Computed values

orthorhombic Cu2ScSi2Y [Imm2]
functional: r2SCAN
remark: doubtful: the cell and its end members may not have kept one structure
mixing energy relative to YCuSi and ScCuSi in the P63/mmc structure: 25.61 meV per atom

monoclinic Cu4Sc3Si4Y [C2/m]
functional: r2SCAN
remark: doubtful: the cell and its end members may not have kept one structure
mixing energy relative to YCuSi and ScCuSi in the P63/mmc structure: 10.3 meV per atom